Calculated properties

At the hybrid DFT (HSE06) level, Zn_Al in wurtzite aluminum nitride (No. 186) (charge +1, spin 1, about Cs symmetry, nucleus: N with 3 Al at 1.91 Å and 1 Zn at 2.15 Å, with the most spin, mean of 2 alike) shows an integrated p spin density inside the atomic PAW sphere of 0.382 electrons.